Simulation summary

[HSE06 ΔSCF on r2SCAN geometries] amorphous InGaZnO4 (cooled at 270 K/ps), Zn atom (with a share of the trapped electrons; neighbours O at 2.06, 2.10 and 2.24 Å; nearest metal Zn at 2.57 Å; 1.67 Å from the defect) at an O vacancy (charge 0; the missing O was bonded to 1 In and 2 Zn; nearest metals Zn at 1.7 Å, Zn at 1.7 Å, In at 2.5 Å, Ga at 3.6 Å and Zn at 3.6 Å) (remark: not checked against measurements; a learned potential made the glass): ΔBE(Zn 2p) relative to the Zn mean in the defect-free film = -0.07 eV